Computed values

formula & method & remark & result \\
\hline
single cobalt adatom on cobalt (0001) with chromium on a quarter of the top-layer lattice sites & transition-state theory on RPBE & not checked against measurements; a lower route may have been missed; the added element's arrangement is assumed & rate per path of hopping in the easiest direction (25 °C) 3600 s⁻¹; rate per path of hopping in the easiest direction (100 °C) 230000 s⁻¹; rate per path of hopping in the easiest direction (250 °C) 2.6e+07 s⁻¹; rate per path of hopping in the easiest direction (400 °C) 3.5e+08 s⁻¹ \\
lone Pt ad-atom directly on ZrN(100), with no layer in between & transition-state theory on r2SCAN+rVV10 & this method missed its lab check on barriers; the program warned about an electronic state & rate per path of hopping in the easiest direction (25 °C) 6e+07 s⁻¹; rate per path of hopping in the easiest direction (100 °C) 4.6e+08 s⁻¹; rate per path of hopping in the easiest direction (250 °C) 4.6e+09 s⁻¹; rate per path of hopping in the easiest direction (400 °C) 1.7e+10 s⁻¹ \\
a single Cl adatom on bare NiAl(110) & transition-state theory on r2SCAN+rVV10 & this method missed its lab check on barriers; only a scale, as the barrier is under 3 kT & rate per path of hopping in the easiest direction (25 °C) 3.9e+11 s⁻¹; rate per path of hopping in the easiest direction (100 °C) 5.7e+11 s⁻¹; rate per path of hopping in the easiest direction (250 °C) 8.8e+11 s⁻¹; rate per path of hopping in the easiest direction (400 °C) 1.1e+12 s⁻¹ \\
a single Mn adatom on Ru(0001) under 3% of biaxial compression & transition-state theory on RPBE with r2SCAN+rVV10's prefactor & not checked against measurements & rate per path of hopping in the easiest direction (25 °C) 1.6e+10 s⁻¹; rate per path of hopping in the easiest direction (100 °C) 4.3e+10 s⁻¹ \\
adsorbed Sb monomer on fully Cl-capped Si(111) (one Cl per topmost Si) & transition-state theory on HSE06//r2SCAN+rVV10 & the same calculation in r2SCAN+rVV10 missed its lab check on barriers; a barrier under about 0.01 eV isn't resolved; the adatom is metastable, as it's lower once it enters or rearranges the surface; the prefactor is assumed, and may be tenfold off; only a scale, as the barrier is under 3 kT & rate per path of hopping in the easiest direction (25 °C) 5.3e+12 s⁻¹; rate per path of hopping in the easiest direction (100 °C) 6.9e+12 s⁻¹; rate per path of hopping in the easiest direction (250 °C) 1e+13 s⁻¹; rate per path of hopping in the easiest direction (400 °C) 1.3e+13 s⁻¹ \\
one gallium atom adsorbed on a 1T-phase PtSe₂ monolayer & transition-state theory on PBEsol with r2SCAN+rVV10's prefactor & the same calculation in r2SCAN+rVV10 missed its lab check on barriers & rate per path of hopping in the easiest direction (25 °C) 3.7e+07 s⁻¹; rate per path of hopping in the easiest direction (100 °C) 3.4e+08 s⁻¹; rate per path of hopping in the easiest direction (250 °C) 4.4e+09 s⁻¹; rate per path of hopping in the easiest direction (400 °C) 1.8e+10 s⁻¹ \\
a single Sb adatom on monolayer 1T-HfS2 & transition-state theory on rev-vdW-DF2 & the same calculation in r2SCAN+rVV10 missed its lab check on barriers; the prefactor is assumed, and may be tenfold off & rate per path of hopping in the easiest direction (25 °C) 3.3e+09 s⁻¹; rate per path of hopping in the easiest direction (100 °C) 1.9e+10 s⁻¹; rate per path of hopping in the easiest direction (250 °C) 1.5e+11 s⁻¹; rate per path of hopping in the easiest direction (400 °C) 4.9e+11 s⁻¹ \\
a single Fe adatom on Zn(0001) & transition-state theory on PBEsol with r2SCAN+rVV10's prefactor & the same calculation in r2SCAN+rVV10 missed its lab check on barriers; only a scale, as the barrier is under 3 kT & rate per path of hopping in the easiest direction (400 °C) 1.9e+11 s⁻¹ \\